Calculated properties

Within PBEsol ΔSCF on r2SCAN+rVV10 geometries, a surface Y atom (bonded to 5 O and F, and to Cl of the adsorbate; 1.4 Å below the adsorbate-free surface's top heavy atom; one of 2 alike) beside reacted MoO2Cl2 (split into ClMoO2 (on O and Y) and Cl (on Y)) on fluorinated bixbyite Y2O3(111) slab with 3.1 bridge-site F atoms per nm² of surface (adsorbed at a surface density of 0.52 × 10¹⁴ per cm²) (remark: its lab check passed, but had no case like this; its calibration, in a metal, may not carry over; other products may be lower; less sure for a transition metal in a compound) is found to have a binding energy Eb of the yttrium 3d5/2 level with respect to the vacuum level of the surface without adsorbates (calibrated to one measured line) of 161.45 eV.